Calculated properties

compound  functional  n-SBH [eV]
interface between Au(001) and corundum-type In$_2$O$_3$(11−20)  r²SCAN+rVV10 with HSE06 band edges  -0.09